First-principles data

Within WC, an atomically thin sheet of Ge₄H (outermost H replaced by F) is found to have an ionization potential (IP) of 6.89 eV.
The (010) facet of monoclinic AlB₂N₃ in Cc, #9 (4.0 Å thick layer) was studied in PBEsol, where its E_vac − E_CBM equals 3.39 eV.
Within PET-MAD-S 1.6 (machine-learned potential), cubic Si₇Ge in P-43m, #215 is found to have an atomic volume of 20.5 A^3/atom.
Ti4Ge3Si5 in C2 was studied in AM05, where its DOS within ~0.4 eV of EF equals 0.371 states/eV per atom.